DFT results

At the r2SCAN+rVV10 level, the (001) surface of HfTa2C3 (Immm) (4.8 Å film) shows a density of electronic states g(E) within roughly 0.2 eV on either side of the Fermi level of 0.590 states/eV per atom.
At the r²SCAN level, the (10-10) facet of AlNbHfC (P-3m1) (11.1 Å thin film) shows a density of electronic states g(E) within roughly 0.2 eV on either side of the Fermi level of 0.533 states/eV per atom.
According to r²SCAN, a slab model of the (0001) surface of SnFe3 (~8 Å thick, outermost Sn replaced by Ga) has a density of electronic states g(E) within roughly 0.2 eV on either side of the Fermi level of 0.773 states/eV per atom, a degree of spin polarisation around EF of -52.58 % and a largest local spin magnetic moment μ_spin of 2.880 μ_B.
At the GGA-PBEsol level, the (0 1 0) facet of Mo2WTa2 (Fmmm) (9.1 Å thin film) shows a density of electronic states g(E) within roughly 0.2 eV on either side of the Fermi level of 0.721 states/eV per atom.
According to LDA, an ultrathin sheet of 1T-CrTe2 (4-layer) has a density of electronic states g(E) within roughly 0.2 eV on either side of the Fermi level of 0.596 states/eV per atom, a degree of spin polarisation around EF of 57.64 % and a largest local spin magnetic moment μ_spin of 2.563 μ_B.
At the LDA level, the (1 1 0) facet of L21 Co2MnSi (3.9 Å thin film) shows a density of electronic states g(E) within roughly 0.2 eV on either side of the Fermi level of 0.960 states/eV per atom and a largest local spin magnetic moment μ_spin of 2.936 μ_B.
At the GGA-PBE level, the (1 0 0) facet of Ni2GeSi (Pmn21) (8.5 Å thin film) shows a density of electronic states g(E) within roughly 0.2 eV on either side of the Fermi level of 0.472 states/eV per atom.
According to LDA, MnFe (P4/mmm) (remark: doubtful) has a density of electronic states g(E) within roughly 0.2 eV on either side of the Fermi level of 1.460 states/eV per atom and a Fermi velocity averaged over the Fermi surface of 3.267 10⁵ m/s.
At the LDA level, the (111) surface of YPb3 (Pm-3m) (11.3 Å film) (remark: doubtful) shows a density of electronic states g(E) within roughly 0.2 eV on either side of the Fermi level of 0.770 states/eV per atom.
According to PBE+D3(BJ), a sheet of ScNbSe2Te2 (Pmn21) (1 layer) (remark: doubtful) has a density of electronic states g(E) within roughly 0.2 eV on either side of the Fermi level of 0.363 states/eV per atom.
According to WC, the (1 1 1) facet of fcc Pd (9.0 Å thin film) has a density of electronic states g(E) within roughly 0.2 eV on either side of the Fermi level of 2.197 states/eV per atom.
According to GGA-PBEsol, the (0 1 0) facet of NiCoSi2 (Pmc21) (17.3 Å thin film) has a density of electronic states g(E) within roughly 0.2 eV on either side of the Fermi level of 0.423 states/eV per atom.